| Crystal | Space group | experiment | Method | Remark | Result |
|---|---|---|---|---|---|
| orthorhombic CaSc2O4(100) with a hexagonal WS2(0001) overlayer | - | - | r2SCAN+rVV10 | - | work of separation W_sep 0.425 J/m2; smallest cross-interface atomic separation 3.04 Å; interfacial dipole 0.279 eV |
| monolayer PtTe2 on W(110) | - | - | r2SCAN+rVV10 with HSE06 band edges | the sheet didn't stay whole; this method failed a lab check: a barrier's change between two contacts, against spectra | barrier height ΦBn 1.05 eV; barrier height ΦBp -0.395 eV |
| Fm-3m CdF2(110) on Pa-3 SrN2O6(110) | - | - | r2SCAN+rVV10 with HSE06 band edges | - | ΔEv (film relative to the substrate) -0.524 eV; ΔEc (film relative to the substrate) -1.08 eV |
| junction between InxGa1−xAs (x = 0.75) and AlAs, pseudomorphic on In0.3125Ga0.6875As(110) | - | - | HSE06+SOC | - | ΔEc (second layer relative to the first layer) 0.724 eV; ΔEv (first layer relative to the second layer) 0.677 eV; calculated bandgap of the first layer 0.495 eV; calculated bandgap of the second layer 1.90 eV |
| orthorhombic Ag2O3(110) with a cubic BaF2(111) overlayer | - | - | r2SCAN+rVV10 | - | work of separation W_sep 0.509 J/m2; smallest cross-interface atomic separation 2.32 Å; interfacial dipole -0.480 eV |
| D03 LaMg3(100)/cubic CaO(100) interface | - | - | r2SCAN+rVV10 with HSE06 band edges | this method failed a lab check: a barrier's change between two metals on one substrate | barrier height ΦBn 0.808 eV; barrier height ΦBp 4.50 eV |
| junction between InxGa1−xAs (x = 0.875) and InxAl1−xAs (x = 0.5), pseudomorphic on In0.375Al0.625As(001) | - | - | HSE06+SOC | - | ΔEc (second layer relative to the first layer) 0.699 eV; ΔEv (first layer relative to the second layer) 0.394 eV; calculated bandgap of the first layer 0.376 eV; calculated bandgap of the second layer 1.47 eV |
| Fm-3m PbF2(111) on R-3m Bi2Te2Se(0001) | - | - | r2SCAN+rVV10 with HSE06 band edges | - | ΔEv (film relative to the substrate) -1.88 eV; ΔEc (film relative to the substrate) 3.25 eV |
| Ta2Si | P6_222 | Ta2Si (tetragonal, I4/mcm): density 13.54 g/cm³ (X-ray density) | r2SCAN | - | ρ 13.49 g/cm^3; energy above the convex hull of competing phases 6 meV per atom; atomisation energy per atom 7.47 eV per atom; D(EF) 0.56 per eV per atom |
| orthorhombic SrZrO3(001) with a cubic CaS(100) overlayer, coincidence cell 3 | - | - | r2SCAN+rVV10 | - | work of separation W_sep 0.837 J/m2; smallest cross-interface atomic separation 2.29 Å; interfacial dipole 0.278 eV |
| Cd2TeF2 | P-3m1 | - | r2SCAN+rVV10 | - | average volume per atom 19.0 Å^3/atom |
| I4/mcm TiSb2(101) on F-43m BP(110) | - | - | r2SCAN+rVV10 with HSE06 band edges | this method failed a lab check: a barrier's change between two metals on one substrate | barrier height ΦBn 1.03 eV; barrier height ΦBp 0.922 eV |
| orthorhombic CaZrO3(100)/orthorhombic Bi2SiO5(110) | - | - | r2SCAN+rVV10 with HSE06 band edges | - | ΔEv (film relative to the substrate) -0.604 eV; ΔEc (film relative to the substrate) 1.29 eV |
| hexagonal MgTe(10-10) with a cubic Ar(100) overlayer | - | - | r2SCAN+rVV10 | - | work of separation W_sep 0.0769 J/m2; smallest cross-interface atomic separation 3.32 Å; interfacial dipole -0.327 eV |
| cubic NaCl(110)/rhombohedral KPrO2(10-14) | - | - | r2SCAN+rVV10 with HSE06 band edges | 4f levels left out | ΔEv (film relative to the substrate) -1.60 eV; ΔEc (film relative to the substrate) 0.0629 eV |
| HfTi3Fe4Sb4 | I-42m | - | r2SCAN | - | magnetic moment per atom 0.33 μB per atom |